Calculations on AlGaIn2O4 (No. 164) with PBE0 yield a calculated bandgap of 0.00 eV.